Simulation summary

DFT-r2SCAN gives the (11-20) surface of SrAu2AgAl2 (space group P-3m1) (8.8 Å film) a calculated energy gap of 0.00 eV.